Simulation summary

r²SCAN + transition-state theory predicts that O interstitial in an amorphous In-Ga mixed oxide (In:Ga = 3:1 by moles of metal) (site-averaged) (remark: a learned potential made the glass; not checked against measurements; it may sooner change its charge at most sites; a lower hop is often missed) has a log10 of the lowest-barrier hop rate per second, charge 0, O-O bond passing to another pair of O, at 100 °C of -0.4, a log10 of the lowest-barrier hop rate per second, charge 0, O-O bond passing to another pair of O, at 250 °C of 3.6 and a log10 of the lowest-barrier hop rate per second, charge 0, O-O bond passing to another pair of O, at 400 °C of 5.8. r2SCAN meta-GGA predicts that As on Ga's site next to interstitial H in zinc-blende GaAs [F-43m] (charge +1, C3v symmetry, local vibrational mode: the 2nd highest of 2, a bend or wag of H across its bond to As, 2-fold degenerate) has a H→D isotope shift of the defect's harmonic vibrational frequency of -211.9 cm^-1 and a H/D wavenumber ratio in the harmonic approximation on deuteration of the defect of 1.408. r2SCAN meta-GGA gives an O atom (bonded to 2 Ga and 1 Zn; 3.10 Å from the defect) at interstitial H (charge -1; as a hydroxyl; nearest metals Zn at 2.4 Å, Zn at 2.6 Å, Ga at 2.7 Å, In at 2.7 Å and In at 3.0 Å) in amorphous InGaZnO_x (In/Ga/Zn molar ratio 3/2/1) (remark: not checked against measurements; a learned potential made the glass; metals trap two of the electrons, and in HSE06 such forms are almost never as stable as charge +1; includes a lasting rearrangement of the glass; without the cell's charged background, about 0.2 eV higher per unit of positive charge; with the core hole its sign may differ) an initial-state chemical shift of the O 1s binding energy from its mean in the defect-free film of -0.29 eV and a defect-induced initial-state shift in the O 1s binding energy of the same atom of -0.38 eV. binary-encounter-Bethe (BEB) theory on G0W0 levels//ωB97X-D3(BJ) predicts that gaseous SiF3(NHtBu) (name: (tert-butylamino)trifluorosilane) (remark: not checked against measurements) has a Maxwellian EII rate coefficient at kT_e = 2 eV of 1.9e-16 m³/s, a Maxwellian EII rate coefficient at kT_e = 3 eV of 2e-15 m³/s, a Maxwellian EII rate coefficient at kT_e = 5 eV of 1.6e-14 m³/s and a Maxwellian EII rate coefficient at kT_e = 10 eV of 1e-13 m³/s. HSE06+D3(BJ) gives a (V_O + 2H) defect near the interface of amorphous Al2O3 with a MoS2 monolayer (1.5 Å from interface 1 on the amorphous Al2O3 side) (remark: one site in one model; includes a wider rearrangement of the stack; a lower structure may be missing; not checked against measurements) a binding energy (positive if bound) relative to 2 separate atoms of interstitial H 6.5 Å into the amorphous Al2O3 (Fermi level at the CBM of monolayer MoS2) of 0.36 eV. rev-vdW-DF2 predicts that a parallel bilayer of CdI2 in AbC BcA stacking (sites lettered from the bottom, anions in capitals) (remark: not checked against measurements; sensitive to the choice of valence shells) has a total energy referenced to the AbC AbC stacking order of 4.51 meV per unit cell and a vertical separation between the closest atomic planes of neighboring layers of 3.441 Å. r²SCAN+rVV10 gives the band of the Si-O stretch of O bonded to Hf and Si (the lower in wavenumber of 2 such; one mode per cell) at the reacting site after the step O-H* + O-Hf(OH)3* → (O)2Hf(OH)2* + H2O (earlier: HfCl4 binds at O-H and loses Cl as HCl, then H2O replaces the grafted group's Cl with OH, releasing HCl (three times)) on amorphous SiO2 with 4.1 OH per nm² (1.5 nm² cell) (remark: not checked against measurements; one small patch, and a learned potential made the glass; the product may have lower forms) a surface-normal component of the infrared intensity per cell of 12 km/mol. ωB97M-V//r²SCAN+rVV10 gives the reaction Sr* + NH3(g) → Sr(NH3)* at a top Sr atom (originally bonded to 7 F) on (111) surface of SrF2 (1.29 nm^2 surface supercell) (remark: not checked against measurements) a reaction energy of the ligand's uptake of -0.54 eV. HSE06 hybrid DFT predicts that Hf migration by the interstitial mechanism in zinc-blende InP [F-43m] (path: the lowest for long-range travel, charge +4) has an activation energy for migration of 2.57 eV. HSE06 hybrid DFT predicts that a defect pair of a vacant N site and a vacant Al site in aluminum nitride (AlN) (spin state with total moment 1 μB for defect charge +3 and 0 μB for defect charge +2, metastable form of the defect at charge +2) (remark: the spin is unsure; may be a broken-symmetry spin state; the carrier changes its orbital on the way; such barriers missed their lab check, and real ones can be far lower) has an Eb,p (classical, CC diagram, q = +2 before capture) of 0.03 eV and an activation barrier for capture of a hole at charge +2, Marcus model of 0.02 eV. r²SCAN ΔSCF on r²SCAN+rVV10 geometries gives an N atom (in C8H19N2OW; bonded to C and W) of the adsorbed product of the step O-W(NtBu)2(NMe2)* + H2O → O-W(NtBu)2(OH)* + HNMe2 (earlier: W(NtBu)2(NMe2)2 binds at O-H and loses NMe2 as HNMe2) on amorphous InGaZnO4 with a surface OH density of 6.9 nm⁻² (adsorbed at a surface density of 0.86 × 10¹⁴ per cm²) (remark: not checked against measurements; one small patch, and a learned potential made the glass; the surface is metastable, as it has a lower form; the product may have lower forms) a core-level N 1s binding-energy shift (relative to N bonded to C and W in gaseous W(NtBu)2(NMe2)2) of 0.31 eV, an initial-state part of the N 1s shift (relative to N bonded to C and W in gaseous W(NtBu)2(NMe2)2) of 1.06 eV and a final-state (screening) part of the N 1s shift (relative to N bonded to C and W in gaseous W(NtBu)2(NMe2)2) of -0.75 eV. rev-vdW-DF2 predicts that CH3C(CH2)CH3 adsorbed on Si-terminated tetragonal WSi2(112) precovered with 14.5 Si per nm² (1.24 nm² cell) (remark: this method missed its lab check on clean surfaces; the surface itself rearranges; an adsorbed state may be short-lived; the search may have missed a lower arrangement of the layer) has an adsorption energy, with more negative values meaning stronger binding of -2.02 eV and a ΔE_ads relative to the clean surface (positive = weaker adsorption) of -0.76 eV. vdW-DF2 predicts that Cl2 adsorbed on the clean Ni(111) surface (coverage 1.20 per nm², reacted: split into 2 × Cl (on Ni), 1 Cl-Cl bond opened) (remark: the same calculation in r2SCAN+rVV10 missed its lab check) has a reactive adsorption energy E_ads vs. gas-phase adsorbate (more negative = stronger binding) of -3.83 eV. PBEsol ΔSCF on r²SCAN+rVV10 geometries gives a C atom (in C12H29N3Ta; bonded to N and 3 C) of reacted Ta(NtBu)(NEt2)3 (split into C12H29N3Ta (on O and Zr) and C4H10N (on Zr)) on pristine (-111) facet of m-ZrO2 (adsorbed at a surface density of 0.56 × 10¹⁴ per cm²) (remark: not checked against measurements; other products may be lower) a core-level C 1s binding-energy shift (relative to C bonded to N and 3 C in gaseous Ta(NtBu)(NEt2)3) of 0.29 eV. PBEsol on r²SCAN geometries predicts that Hf on Ti's site in Ti2AlC [P63/mmc] (remark: not checked against measurements) has a solution energy of Hf relative to bulk Hf and bulk Ti of 0.28 eV. LDA on r²SCAN+rVV10 geometries predicts that a free-standing ZrO2 slab (parent phase: monoclinic P21/c, orientation: (001), cation layers: 6) (2×1, bare, 1 Ti for Zr per cell (54 Å²), dopants in the topmost cation layer) (remark: the same calculation in r2SCAN+rVV10 missed its lab check) has an energy of Ti segregation from the film's central layers (negative if exothermic) of -0.898 eV per Ti.